AlFe7 (I4/mmm), Zn_Al, sublattice concentration 1/4
functional: PET-OMat-S (machine-learned potential)
energy of substitution: 1.06 eV